DFT results

Mg$_2$SeI$_2$, Sb$_{\mathrm{Se}}$ in a sheet, 1 in 7
functional: vdW-DF2
electron affinity χ: 5.37 eV

SrSnS$_2$ in P2$_1$/m, monoclinic, (010) surface, 10.4 Å film
functional: PBEsol
electron affinity χ: 3.26 eV